DFT results

formula; case; functional; remark; fragmentation energy at 0 K [eV]
the gas-phase dissociation CH2=CF⁻ → C2HF⁻ + H; parent molecule: 1-fluorovinyl radical; ωB97M-V//ωB97X-D3(BJ); not checked against measurements; 4.00
the gas-phase dissociation CoCl2(NCMe)⁺ → CoCl(NCMe) + Cl⁺; NCMe: acetonitrile; ωB97M-V//ωB97X-D3(BJ); not checked against measurements; 7.42
the gas-phase dissociation W(NH2)2⁺ → W(NH2)⁺ + NH2; -; ωB97M-V//ωB97X-D3(BJ); not checked against measurements; 4.35
gas-phase dissociation GaCl2(NMe2)⁻ → GaCl(NMe2)⁻ + Cl; -; ωB97M-V//ωB97X-D3(BJ); not checked against measurements; 3.14